Computed values

Within DD-r²SCAN, the (Te_As–V_As) defect complex in B3 AlAs (lowest-energy structure taken separately for each charge) (remark: the pair may not be bound; not checked against measurements) is found to have a lowest principal value of the elastic dipole tensor for q = +2, EF = E_VBM (positive = expansive) of -3.6 eV, a middle principal elastic dipole moment at charge +2, Fermi level at VBM (sign convention: positive expands the crystal) of 4.0 eV and a highest principal component of the elastic dipole tensor, P_max (charge state +2, Fermi level at the valence band maximum, positive for expansion of the host) of 4.9 eV.